With PET-OMAD-S (machine-learned potential), we obtain for ZnTe in F-43m (+2.4% isotropic strain within the (001) plane) a strain energy of 5.998 meV/atom and a mean in-plane stress σ_∥ (positive = tensile) of 1.410 GPa.
Calculations on Si2CN4 in Aea2 (+1% isotropic strain within the (001) plane) with GFN1-xTB (tight binding) yield a strain energy of 2.881 meV/atom and a mean in-plane stress σ_∥ (positive = tensile) of 3.211 GPa.
With DFT-r2SCAN, we obtain for RuNiGe2 in Pmn21 (-1% isotropic strain within the (010) plane) a strain energy of 2.373 meV/atom and a mean in-plane stress σ_∥ (positive = tensile) of -2.571 GPa.
With rigid-ion Morse (force field), we obtain for Sr2CaTi3O9 in Cmmm (+2% axial strain along [010] at fixed cross-section) a strain energy of 4.478 meV/atom and a σ (uniaxial, tension positive) of 5.941 GPa.
Calculations on CaSrTi2O6 in Amm2 (-3% isotropic strain within the (001) plane) with PET-OMat-S (machine-learned potential) yield a strain energy of 23.55 meV/atom and a mean in-plane stress σ_∥ (positive = tensile) of -10.68 GPa.
With MACE-MPA-0 (machine-learned potential), we obtain for Ti2MoNiSi4 in Pm (+6.75% [010]/[001] shear strain) a strain energy of 27.16 meV/atom and a shear component of the stress tensor of 9.097 GPa.
With DFT (LDA), we obtain for SnPb2S3 in I4/mmm ([001] axis strained uniaxially by -0.75%) a strain energy of 0.672 meV/atom and a σ (uniaxial, tension positive) of -1.237 GPa.
With PET-OMat-S (machine-learned potential), we obtain for KLaTi2O6 in P4/mmm ((001) plane strained biaxially by -2.4%, remaining dimensions unchanged) a strain energy of 18.51 meV/atom and a mean in-plane stress σ_∥ (positive = tensile) of -10.79 GPa.
With SevenNet-0 (machine-learned potential), we obtain for Rh6PbGe in P-6m2 ((0001) plane strained biaxially by +2.4%, remaining dimensions unchanged) a strain energy of 20.37 meV/atom and a mean in-plane stress σ_∥ (positive = tensile) of 8.301 GPa.
Calculations on a nanosheet of WMoS2Se2 (biaxial strain ε_∥ = +1.5%) with SevenNet-l3i5+D3(BJ) (machine-learned potential) yield a strain energy of 5.804 meV/atom and an avg. in-plane σ_2D (tension > 0) of 2.015 N/m.
With DFT-PBE, we obtain for ordered Sc0.5In0.5N in R-3m (+1% isotropic strain within the (10-10) plane) a strain energy of 2.646 meV/atom and a mean in-plane stress σ_∥ (positive = tensile) of 3.514 GPa.
Calculations on epsilon-Bi2O3 (+1% isotropic strain within the (100) plane) with CHGNet 0.3.0 (machine-learned potential) yield a strain energy of 0.480 meV/atom and a mean in-plane stress σ_∥ (positive = tensile) of 0.472 GPa.
Calculations on MgZnCl4 in C2/m (+1.6% biaxial strain in the (100) plane) with DFT (LDA) (remark: doubtful: it includes the strain energy of another functional's geometry) yield a strain energy of 10.42 meV/atom.
Calculations on AuCuSn2 in P-3m1 (+1.5% uniaxial strain along [1-100]) with DFT-PBE yield a strain energy of 0.336 meV/atom and a σ (uniaxial, tension positive) of 0.589 GPa.
With PET-MAD-S 1.6+D3(BJ) (machine-learned potential), we obtain for stannite-type CuZn2GaS4 ([001] axis strained uniaxially by +2%) a strain energy of 1.297 meV/atom and a σ (uniaxial, tension positive) of 1.124 GPa.
With PET-OMat-S (machine-learned potential), we obtain for Na2Zn2CSe in P4mm ([001] axis strained uniaxially by +1.2%) a strain energy of 0.257 meV/atom and a σ (uniaxial, tension positive) of 0.321 GPa.